{"formula": "ordered Al0.625In0.375P0.25As0.25Sb0.5", "sg": "Cm", "xc": "revPBE", "remark": "doubtful: it includes the strain energy of another functional's geometry", "energy of mixing from In4PAsSb2 and Al4PAsSb2 in the Pm structure [meV/atom]": 24.81}